## TaBr5 on Si-terminated TaSi2(10-12) with a preadsorbed N(CH3)2 density of 3.9 × 10¹⁴ cm⁻², 1.53 nm² cell
rev-vdW-DF2 results
remark: it may split as it lands
maximum Ta–Br bond distance in the adsorbate: 2.53 angstrom